* SiOCH model surface of methylated a-SiO2 (2.8 Si-CH3/nm², 1.4 OH/nm²), reaction O-H* + AlH3(NMe3) → O-AlH2(NMe3)* + H2 (AlH3(NMe3) = trihydrido(trimethylamine)aluminium) at a full inhibitor layer of (dimethylamino)trimethylsilane (bound by SiMe3(NMe2) + H* → SiC3H9* + C2H7N; 0.7 per nm²), supercell area of 1.45 nm²: rev-vdW-DF2//r2SCAN+rVV10 (remark: not checked against measurements; one patch of a glass that a learned potential made; the slab may have a lower form) apparent barrier (transition state vs. separated reactants) 0.92 eV, activation energy Ea referenced to the adsorbed state 1.41 eV, ΔETS = ETS(with inhibitor) − ETS(without inhibitor), best site on each surface 1.15 eV, reaction energy from the separated reactants to the adsorbed products -0.10 eV, overall energy change of reaction from isolated reactants to isolated products -0.22 eV